Relaxed structures from a DFT study of interstitial Cu at the In core of the 30° Shockley partial in InP (F-43m)

They can include metastable forms and reference structures, such as a clean host or a free molecule. Learned potentials proposed many of the starting structures, and made any amorphous part.

The defect in the dipole's cell (CuIn288P288, charge +1), relaxed in r2SCAN:
577
Lattice="22.3452 -20.4671 0.9988 21.172 20.4671 -0.9253 0 0 16.707" pbc="T T T"
P 13.007 9.79 -0.408
P 27.514 9.774 -0.252
In 15.433 10.636 -0.282
In 29.91 10.635 -0.337
P 15.463 13.202 -0.261
P 17.895 6.387 -0.231
P 25.144 6.37 -0.194
In 20.313 7.226 -0.194
In 27.548 7.22 -0.247
P 20.285 9.781 -0.211
In 22.698 10.627 -0.203
P 22.7 13.183 -0.165
In 17.891 14.041 -0.178
In 25.106 14.034 -0.197
In 25.212 3.815 -0.131
P 17.965 16.599 -0.085
P 25.131 16.589 -0.116
In 20.389 17.471 -0.061
In 15.859 0.441 0.032
In 22.939 0.411 0.018
P 13.522 -0.481 0.139
In 27.97 -2.997 0.228
In 13.548 -3.036 0.293
P 32.962 -3.725 0.351
In 11.177 -6.57 0.487
In 32.947 -6.324 0.475
P 11.227 -4.054 0.495
P 8.738 -7.29 0.623
Cu 33.467 -0.657 0.581
In 6.348 -3.007 0.74
In 35.434 -2.933 0.824
P 6.395 -0.444 0.871
In 4.062 0.468 0.989
P 42.946 -0.436 1.092
In 40.549 0.43 1.153
P 4.411 3.002 1.245
P 35.651 -0.371 1.264
In 6.862 3.832 1.305
P 6.924 6.388 1.42
In 35.958 3.904 1.522
P 9.976 -0.64 1.631
P 35.985 6.451 1.564
In 9.361 7.204 1.615
P 11.892 2.921 1.715
P 33.529 3.244 1.73
In 31.139 7.298 1.725
P 31.13 9.84 1.742
In 11.795 10.672 1.661
In 14.301 3.826 1.84
P 14.244 6.383 1.76
P 28.764 6.379 1.834
In 16.668 7.229 1.845
P 16.653 9.788 1.815
In 26.312 10.625 1.844
P 31.418 -0.454 1.851
In 28.833 3.82 1.885
P 21.525 6.376 1.901
In 23.936 7.222 1.893
P 23.905 9.778 1.883
In 19.074 10.631 1.875
P 19.094 13.19 1.912
P 26.306 13.18 1.877
In 21.508 14.044 1.931
P 19.183 2.976 1.951
P 26.432 2.969 1.96
In 21.596 3.821 1.968
P 21.569 16.602 2.021
In 23.98 17.468 1.998
P 24.163 -0.445 2.114
In 12.243 0.41 2.141
In 19.349 0.427 2.131
In 26.554 0.416 2.083
In 21.936 -16.619 2.248
P 16.948 -0.426 2.183
P 19.525 -17.48 2.296
P 22.006 -14.061 2.335
In 24.423 -13.211 2.34
In 21.994 -6.392 2.339
P 21.924 -3.838 2.262
P 29.231 -3.836 2.346
In 17.102 -2.979 2.298
In 24.335 -2.996 2.269
In 17.213 -13.179 2.4
P 24.445 -10.652 2.371
P 17.207 -10.629 2.429
In 19.615 -9.789 2.377
In 26.866 -9.809 2.415
P 19.583 -7.235 2.358
P 26.858 -7.248 2.381
In 14.753 -6.402 2.449
P 14.709 -3.846 2.409
In 31.653 -2.97 2.402
In 29.28 -6.399 2.454
In 9.963 -3.104 2.477
P 31.728 -10.687 2.558
In 12.376 -9.815 2.573
P 12.357 -7.267 2.613
P 34.164 -7.216 2.594
In 33.569 0.881 2.609
In 7.534 -6.439 2.719
In 36.598 -6.398 2.819
P 7.56 -3.888 2.777
In 7.826 0.428 2.802
P 36.656 -3.831 2.907
In 39.109 -3.006 3.008
P 2.976 -0.439 3.095
In 0.589 0.436 3.148
P 39.374 -0.458 3.236
In 36.988 0.382 3.373
P 8.136 2.928 3.377
P 37.105 2.967 3.587
In 10.593 3.724 3.744
P 10.585 6.308 3.726
In 34.787 7.282 3.669
P 32.347 6.563 3.83
In 13.001 7.212 3.831
P 13.006 9.786 3.768
In 29.923 10.662 3.842
In 32.379 4.05 3.86
P 17.886 6.377 3.946
In 27.557 7.233 3.922
P 27.526 9.789 3.923
In 15.432 10.632 3.894
P 15.46 13.197 3.915
In 30.217 0.385 4.04
P 15.524 2.971 3.965
P 30.064 2.965 3.959
In 17.949 3.82 4.021
In 25.221 3.825 4.037
P 25.153 6.379 3.981
In 20.305 7.224 3.982
P 20.286 9.782 3.965
In 22.7 10.634 3.972
P 22.715 13.193 4.01
In 17.886 14.036 4.003
In 25.125 14.052 3.978
P 22.819 2.972 4.062
P 17.951 16.595 4.099
P 25.191 16.613 4.059
In 20.373 17.461 4.119
P 20.583 -0.435 4.208
P 27.804 -0.444 4.165
In 15.657 0.426 4.231
In 22.975 0.421 4.193
P 23.134 -17.474 4.332
In 25.555 -16.612 4.338
In 20.719 -2.987 4.346
In 18.328 -16.62 4.399
P 25.63 -14.055 4.433
In 20.805 -13.204 4.43
P 23.212 -7.239 4.434
In 18.38 -6.39 4.45
P 18.318 -3.837 4.38
P 25.57 -3.841 4.374
In 27.987 -2.992 4.41
P 13.219 -0.435 4.367
P 18.396 -14.059 4.476
In 28.055 -13.211 4.499
P 20.817 -10.645 4.463
P 28.091 -10.648 4.515
In 16.008 -9.79 4.529
In 23.231 -9.797 4.456
P 15.977 -7.241 4.521
In 25.631 -6.4 4.459
P 32.99 -3.736 4.547
In 13.475 -2.986 4.474
P 13.608 -10.645 4.628
In 30.519 -9.801 4.626
P 30.532 -7.225 4.563
In 11.114 -6.357 4.674
In 32.953 -6.328 4.656
P 11.057 -3.767 4.689
P 8.732 -7.254 4.802
In 6.436 -3.002 4.908
In 35.454 -2.982 5.011
P 6.738 -0.442 4.996
In 4.294 0.427 5.133
P 42.904 -0.447 5.285
In 40.525 0.432 5.353
In 33.602 0.686 5.361
P 4.447 2.981 5.41
P 35.84 -0.477 5.504
In 6.885 3.816 5.462
P 6.934 6.378 5.583
In 35.975 3.919 5.689
P 35.987 6.46 5.749
In 9.365 7.204 5.783
In 11.796 10.667 5.836
P 11.841 2.886 5.923
P 33.573 3.161 5.93
P 14.23 6.36 5.942
In 31.131 7.32 5.934
P 31.127 9.856 5.93
In 14.272 3.795 6.029
In 28.827 3.822 6.027
P 28.762 6.383 6.006
In 16.656 7.217 6.022
P 16.648 9.779 5.992
In 26.309 10.623 6.016
P 19.186 2.977 6.12
P 26.432 2.969 6.128
In 21.595 3.825 6.135
P 21.524 6.379 6.074
In 23.933 7.224 6.064
P 23.902 9.778 6.057
In 19.071 10.625 6.052
P 19.095 13.185 6.088
P 26.299 13.176 6.059
In 21.511 14.042 6.104
P 31.452 -0.406 6.203
In 26.588 0.416 6.246
P 21.575 16.601 6.19
In 23.986 17.476 6.157
P 16.961 -0.436 6.277
P 24.187 -0.439 6.291
In 19.351 0.427 6.26
In 21.936 -16.612 6.427
P 21.931 -3.834 6.447
In 24.343 -2.991 6.448
P 19.526 -17.478 6.473
P 22.006 -14.055 6.513
In 24.42 -13.198 6.519
P 24.448 -10.64 6.547
P 19.586 -7.231 6.543
In 21.998 -6.389 6.519
P 14.708 -3.855 6.534
P 29.258 -3.821 6.525
In 17.099 -2.987 6.453
In 17.221 -13.177 6.577
P 17.209 -10.626 6.614
In 19.619 -9.786 6.557
In 26.871 -9.799 6.595
P 26.866 -7.237 6.559
In 14.758 -6.408 6.606
In 29.29 -6.387 6.632
In 31.681 -2.939 6.579
In 12.102 0.402 6.563
P 31.729 -10.687 6.733
In 12.377 -9.818 6.707
P 12.359 -7.272 6.701
P 34.164 -7.223 6.773
In 7.528 -6.454 6.913
In 9.927 -3.104 6.919
In 36.604 -6.422 7.006
P 7.528 -3.907 7
P 36.665 -3.861 7.101
In 39.107 -3.008 7.198
P 3.01 -0.429 7.19
In 7.683 0.445 7.229
In 0.617 0.437 7.278
P 39.366 -0.456 7.45
In 37.006 0.457 7.564
P 8.092 2.964 7.578
P 9.933 -0.63 7.742
P 37.126 3.006 7.761
In 34.771 7.301 7.846
In 10.562 3.743 7.94
P 10.576 6.322 7.904
P 13.006 9.788 7.945
In 32.354 3.955 8.006
P 32.357 6.489 7.999
In 12.997 7.215 8.008
In 29.908 10.64 8.036
P 15.553 2.975 8.139
P 30.009 3.006 8.148
P 17.893 6.389 8.122
In 27.542 7.227 8.094
P 20.284 9.782 8.143
P 27.511 9.779 8.099
In 15.435 10.628 8.076
In 22.697 10.627 8.15
P 15.466 13.191 8.103
In 30.172 0.46 8.236
P 22.804 2.968 8.232
In 17.965 3.837 8.193
In 25.206 3.822 8.204
P 25.14 6.375 8.153
In 20.311 7.227 8.158
P 22.7 13.183 8.189
In 17.892 14.038 8.18
In 25.106 14.034 8.156
P 25.132 16.589 8.238
In 22.93 0.415 8.347
P 17.967 16.598 8.277
In 20.393 17.467 8.296
P 20.529 -0.433 8.378
P 27.797 -0.44 8.353
In 15.856 0.442 8.385
P 23.143 -17.474 8.502
In 25.566 -16.614 8.499
In 20.699 -2.984 8.518
P 13.52 -0.481 8.492
In 18.36 -16.61 8.582
P 25.634 -14.057 8.599
In 20.81 -13.2 8.611
P 20.823 -10.643 8.641
In 23.236 -9.795 8.636
P 23.218 -7.238 8.611
In 18.364 -6.387 8.627
In 25.636 -6.395 8.636
P 18.293 -3.831 8.557
P 25.581 -3.837 8.551
In 13.547 -3.036 8.648
In 28 -2.99 8.587
P 18.401 -14.053 8.656
In 28.063 -13.223 8.667
P 28.092 -10.657 8.69
In 15.99 -9.787 8.706
P 15.956 -7.233 8.701
P 30.527 -7.231 8.743
P 32.973 -3.757 8.73
P 13.577 -10.617 8.806
In 30.517 -9.808 8.803
In 11.176 -6.569 8.843
In 32.949 -6.346 8.838
P 11.226 -4.054 8.85
P 8.738 -7.286 8.985
In 6.348 -3.007 9.093
In 35.424 -3.01 9.178
P 6.398 -0.444 9.226
In 4.066 0.469 9.347
P 42.969 -0.441 9.455
In 40.581 0.43 9.531
P 35.712 -0.457 9.587
P 4.411 3.003 9.599
In 6.863 3.831 9.658
P 6.923 6.388 9.773
In 35.992 3.918 9.87
P 35.974 6.455 9.917
P 9.977 -0.639 9.986
In 33.546 0.668 10.025
In 9.361 7.202 9.969
In 11.795 10.665 10.017
P 11.892 2.921 10.069
P 33.569 3.149 10.098
P 14.244 6.382 10.114
In 31.148 7.273 10.11
P 31.133 9.82 10.108
In 14.302 3.825 10.195
In 28.785 3.86 10.224
P 28.751 6.407 10.184
In 16.669 7.227 10.202
In 23.932 7.222 10.245
P 16.654 9.786 10.174
P 23.902 9.778 10.236
In 19.075 10.629 10.231
In 26.309 10.625 10.197
P 26.305 13.181 10.231
P 19.181 2.974 10.301
P 26.405 2.971 10.299
In 21.592 3.82 10.315
P 21.523 6.375 10.253
P 19.095 13.187 10.268
In 21.51 14.041 10.287
P 24.135 -0.45 10.44
P 31.359 -0.443 10.377
In 26.516 0.418 10.394
P 21.571 16.599 10.379
In 23.982 17.466 10.353
P 16.945 -0.429 10.534
In 12.245 0.41 10.496
In 19.345 0.425 10.478
In 21.948 -16.615 10.606
P 21.921 -3.841 10.611
In 24.332 -2.998 10.617
P 19.538 -17.479 10.659
P 22.01 -14.058 10.692
In 24.427 -13.208 10.695
P 24.448 -10.648 10.725
In 19.612 -9.792 10.73
P 19.58 -7.238 10.71
P 26.862 -7.242 10.737
In 21.991 -6.395 10.69
P 29.249 -3.824 10.71
In 17.099 -2.982 10.65
In 17.212 -13.184 10.754
P 17.202 -10.634 10.782
In 26.87 -9.804 10.77
In 14.751 -6.406 10.804
In 29.285 -6.392 10.814
P 14.707 -3.85 10.762
In 9.963 -3.104 10.832
In 31.683 -2.985 10.784
P 31.728 -10.689 10.912
In 12.374 -9.821 10.931
P 12.356 -7.273 10.968
P 34.162 -7.224 10.956
In 7.531 -6.434 11.077
P 7.559 -3.884 11.133
In 36.597 -6.405 11.181
In 7.827 0.429 11.157
P 36.649 -3.84 11.277
In 39.096 -3.003 11.362
P 2.982 -0.442 11.454
In 0.598 0.435 11.512
P 39.326 -0.446 11.576
In 36.953 0.455 11.713
P 8.137 2.928 11.731
P 37.105 3.009 11.949
In 34.765 7.248 12.036
In 10.594 3.724 12.098
P 10.585 6.308 12.08
P 13.007 9.785 12.124
P 32.356 6.42 12.177
In 13.002 7.21 12.185
In 29.922 10.661 12.197
P 15.526 2.969 12.32
P 29.97 3.003 12.307
In 32.352 3.868 12.254
P 17.887 6.374 12.302
P 25.145 6.378 12.333
In 20.307 7.22 12.338
In 27.545 7.239 12.282
P 20.287 9.778 12.321
P 27.522 9.793 12.277
In 15.431 10.635 12.252
In 22.7 10.631 12.328
P 15.457 13.201 12.278
In 25.125 14.049 12.334
In 30.033 0.461 12.385
P 22.808 2.967 12.412
In 17.952 3.816 12.376
In 25.206 3.824 12.389
P 22.716 13.19 12.366
In 17.884 14.04 12.355
P 17.946 16.599 12.449
P 25.192 16.611 12.414
P 27.68 -0.459 12.493
In 22.961 0.415 12.533
In 20.369 17.462 12.472
P 20.571 -0.443 12.555
In 15.66 0.424 12.586
P 23.137 -17.475 12.691
In 25.557 -16.613 12.695
P 25.554 -3.851 12.724
P 18.312 -3.846 12.732
In 20.713 -2.994 12.696
P 13.221 -0.436 12.721
In 18.34 -16.611 12.759
P 18.391 -14.055 12.833
P 25.631 -14.056 12.787
In 20.802 -13.204 12.786
P 20.812 -10.647 12.817
In 23.227 -9.802 12.81
P 23.203 -7.245 12.786
In 18.372 -6.4 12.803
In 25.621 -6.407 12.812
In 13.475 -2.987 12.829
In 27.969 -2.996 12.764
In 28.056 -13.212 12.853
P 28.09 -10.65 12.869
In 15.995 -9.809 12.884
P 15.97 -7.257 12.874
P 30.53 -7.23 12.92
P 32.99 -3.744 12.924
P 13.595 -10.675 12.983
In 30.518 -9.804 12.98
In 11.113 -6.36 13.029
In 32.95 -6.328 13.018
P 11.058 -3.769 13.043
P 8.732 -7.256 13.156
In 6.435 -2.999 13.263
In 35.444 -2.913 13.36
P 6.74 -0.44 13.351
In 4.296 0.427 13.491
P 42.882 -0.445 13.632
P 35.639 -0.382 13.71
In 40.496 0.428 13.698
P 4.448 2.981 13.766
In 6.886 3.816 13.816
P 6.934 6.378 13.937
In 35.905 3.862 14.075
P 35.96 6.414 14.111
In 9.365 7.204 14.137
In 11.796 10.669 14.191
P 11.842 2.886 14.277
P 33.543 2.959 14.289
P 14.231 6.359 14.296
In 31.143 7.284 14.259
P 16.649 9.779 14.347
P 31.129 9.827 14.268
P 31.205 -0.451 14.414
In 14.274 3.794 14.383
In 28.789 3.838 14.419
P 21.526 6.373 14.43
P 28.755 6.393 14.361
In 16.658 7.216 14.376
In 23.935 7.219 14.424
P 23.902 9.774 14.413
In 19.072 10.626 14.405
In 26.308 10.62 14.375
P 19.094 13.186 14.439
P 26.299 13.173 14.414
P 19.189 2.973 14.477
P 26.403 2.964 14.484
In 21.599 3.819 14.495
In 21.51 14.043 14.458
P 21.573 16.602 14.542
In 23.984 17.477 14.51
P 24.138 -0.452 14.643
P 16.965 -0.439 14.633
In 19.358 0.423 14.619
In 26.526 0.409 14.6
P 19.519 -17.484 14.832
In 21.929 -16.617 14.784
P 21.917 -3.846 14.799
In 17.099 -2.991 14.807
In 24.327 -3.002 14.8
P 22 -14.061 14.867
In 17.193 -13.204 14.937
In 24.415 -13.205 14.873
P 24.44 -10.65 14.901
In 19.604 -9.8 14.911
In 26.862 -9.812 14.948
P 26.848 -7.254 14.912
P 19.575 -7.244 14.896
In 21.986 -6.401 14.872
P 14.707 -3.86 14.888
P 29.213 -3.851 14.877
In 31.617 -2.934 14.916
In 12.104 0.402 14.917
P 17.194 -10.648 14.969
In 14.756 -6.414 14.96
In 29.268 -6.408 14.986
In 33.515 0.443 14.987
P 31.729 -10.687 15.086
In 12.374 -9.828 15.061
P 12.358 -7.281 15.054
P 34.165 -7.222 15.128
In 7.526 -6.452 15.265
In 9.927 -3.103 15.271
In 36.593 -6.39 15.357
P 7.528 -3.906 15.353
P 36.648 -3.825 15.449
In 39.098 -3.001 15.546
P 3 -0.428 15.54
In 0.603 0.435 15.626
In 7.684 0.446 15.583
P 39.312 -0.449 15.781
In 36.912 0.404 15.848
P 8.093 2.965 15.933
P 9.934 -0.63 16.095
P 37.1 2.971 16.122
In 34.761 7.287 16.206
In 10.562 3.744 16.293
In 32.354 3.932 16.311
P 10.576 6.323 16.258
P 32.347 6.476 16.337
In 12.997 7.216 16.361
In 30.089 0.413 16.525
P 15.555 2.975 16.493
P 30.003 2.977 16.487
In 17.968 3.835 16.548
P 22.809 2.964 16.597
P 27.717 -0.456 16.704
P 20.535 -0.434 16.743
P 23.14 -17.477 16.856
In 18.321 -16.623 16.932
In 25.563 -16.616 16.853
P 25.556 -3.852 16.904
P 18.292 -3.834 16.911
In 20.699 -2.986 16.875
P 18.391 -14.064 17.009
P 25.633 -14.059 16.953
In 20.799 -13.209 16.963
In 28.062 -13.225 17.02
P 20.814 -10.651 16.994
P 28.091 -10.66 17.043
In 23.228 -9.804 16.988
P 23.206 -7.248 16.965
In 18.362 -6.39 16.982
In 25.623 -6.408 16.989
In 15.985 -9.792 17.061
P 15.954 -7.237 17.055
P 30.527 -7.232 17.092
P 13.575 -10.627 17.16
In 30.517 -9.807 17.156
